DFT results

Task: estimate the r2SCAN result for cubic CdTe (space group F4̄3m, #216) (under uniaxial tension along [100], all other stress components relaxed) (remark: past the first instability in r2SCAN).
Answer: Cd-Te bond length (most elongated bond of this type) under a tensile strain of 47.5% 3.136 Å